[DFT (r2SCAN)] Cd₄Ge₃Sr in P4/mmm (remark: doubtful): mean distance to the nearest neighbour = 2.808 Å, lattice constant c = 8.783 Å, mean distance from the Cd site to its 4 nearest neighbours = 2.808 Å
[DFT (r2SCAN)] LuNi2 in Fd-3m, on the lattice of ScNi2: mean distance to the nearest neighbour = 2.564 Å, mean distance from the Lu site to its 16 nearest neighbours = 2.874 Å